{"formula": "Ga2Al3P3As2", "sg": "Imm2", "case": "neutral phosphorus self-interstitial (P_i), 30-atom cell", "xc": "PBE", "displacement d_max of the most displaced host atom [Å]": 1.080}
{"formula": "La4ScAlLu2O12", "sg": "Cm", "xc": "SevenNet-l3i5+D3(BJ) (machine-learned potential)", "G_VRH [GPa]": 52.89, "aggregate Young's modulus Y (VRH) [GPa]": 140.3, "ω_max(Γ) of the simulation cell [cm^-1]": 652.5}
{"formula": "SiGe3N4O2", "sg": "P1", "case": "neutral Ge vacancy (site 1 of 3), 30-atom cell", "xc": "PBE", "remark": "doubtful: the moment doesn't fit the electron count, so bands are partly filled on this k-mesh", "cell spin magnetic moment [μB]": 2.992, "largest atomic spin magnetic moment [μB]": 0.593}
{"formula": "SnGeSi4O12", "sg": "C2", "xc": "r²SCAN", "remark": "doubtful: it includes the strain energy of another functional's geometry", "alloy formation enthalpy from the C2 parent compounds GeSi2O6 and SnSi2O6 [meV/atom]": 3.488}
{"formula": "InGa4PAs4", "sg": "Cm", "case": "Zn substituting for Ga (site 2 of 4), 25% Zn", "xc": "r²SCAN", "theoretical largest energy gap near the Fermi level [eV]": 0.724, "theoretical energy gap between occupied and unoccupied states [eV]": 0.000}
{"formula": "FePtNi2", "sg": "Pmmm", "xc": "EAM (force field)", "mean atomic volume [Å^3/atom]": 11.5}
{"formula": "Co2Cu", "sg": "C2/m", "case": "(001) surface, 11.3 Å film", "xc": "RPBE", "remark": "doubtful: it includes the strain energy of another functional's geometry", "specific surface energy [J m-2]": 1.56}
{"formula": "MgIn5", "case": "film, in (10-10) orientation,, about 10 Å thick ({11-20} on the underlying hexagonal axes), with Al for the outermost In", "xc": "PBE", "work function φ [eV]": 4.06}
{"formula": "Ba2OS", "sg": "P3m1", "case": "(11-20) surface plane, 9.2 Å film", "xc": "revTPSS", "electron affinity χ [eV]": 1.47}
{"formula": "Ca6Cu3Al20Sn", "sg": "Cmm2", "xc": "r²SCAN", "density of states N(E) averaged over approximately E_F ± 0.4 eV [states/eV per atom]": 0.242}
{"formula": "MoPI", "sg": "P63mc", "case": "two-dimensional crystal, 3 layers", "xc": "r²SCAN", "remark": "doubtful", "work function φ [eV]": 5.35}
{"formula": "Pt2Si (diplatinum silicide)", "sg": "P31m", "case": "gold atom occupying a platinum lattice site (Au_Pt) (11-fold site), 1 in 18", "xc": "r²SCAN", "density of states N(E) averaged over approximately E_F ± 0.4 eV [states/eV per atom]": 0.129}
{"formula": "BaSrF4", "sg": "R-3m", "case": "(11-20) surface plane, 8.6 Å film", "xc": "PBE", "ionization potential [eV]": 6.45}
{"formula": "Nb2AlC MAX phase", "sg": "P63/mmc", "case": "neutral Nb-on-Al antisite, 32-atom cell", "xc": "r²SCAN", "density of states N(E) averaged over approximately E_F ± 0.4 eV [states/eV per atom]": 0.391}
{"formula": "GeSi4C4Sn", "sg": "P3m1", "case": "neutral vacant carbon site (Va_C) (site 1 of 4), 30-atom cell", "xc": "r²SCAN+rVV10", "density of states N(E) averaged over approximately E_F ± 0.4 eV [states/eV per atom]": 0.140}
{"formula": "YSc3InN5", "sg": "Imm2", "case": "(010) surface plane, 6.9 Å film", "xc": "optB88-vdW", "ionization potential [eV]": 4.00}
{"formula": "InGaSe2", "sg": "P3m1", "case": "sheet, 3 layers", "xc": "PET-MAD-S 1.6+D3(BJ) (machine-learned potential)", "cleavage energy E_cl [J m-2]": 0.31}
{"formula": "Ti4CoAl7", "sg": "Pmmm", "xc": "PBE", "remark": "not the ground state", "ΔH_f [eV/atom]": -0.41}
{"formula": "NiSi", "sg": "Pmmn", "case": "(010) surface, 6.5 Å film", "xc": "PET-OMAD-S (machine-learned potential)", "specific surface energy [J m-2]": 1.88}
{"formula": "GaAlB4N6", "sg": "P3m1", "case": "silicon atom occupying a boron lattice site (Si_B) (site 3 of 4), 6.25% Si", "xc": "LDA", "remark": "doubtful", "cell spin magnetic moment [μB]": 0.439, "largest atomic spin magnetic moment [μB]": 0.036}
{"formula": "InGa3TeSe3", "sg": "P3m1", "case": "cadmium atom occupying an indium lattice site (Cd_In), 1 in 4", "xc": "PBE+D3(BJ)", "cell parameter a [Å]": 3.858, "unit-cell edge length c [Å]": 16.54, "average of the 4 shortest interatomic distances from the doping site [Å]": 2.753, "volumetric strain based on volume per atom [%]": -1.157}
{"formula": "Ruddlesden-Popper distrontium titanate", "case": "(001) surface plane, 18.8 Å film", "xc": "PET-MAD-S 1.6+D3(BJ) (machine-learned potential)", "specific surface energy [J m-2]": 0.94}
{"formula": "GeSi7", "sg": "Pm", "xc": "r²SCAN", "cell parameter a [Å]": 6.369, "unit cell dimension b [Å]": 3.850, "unit-cell edge length c [Å]": 6.667}
{"formula": "beta-TaNO", "sg": "P21/c", "case": "F substituting for O, 1 in 8", "xc": "SevenNet-l3i5 (machine-learned potential)", "substitutional energy [eV]": 0.26}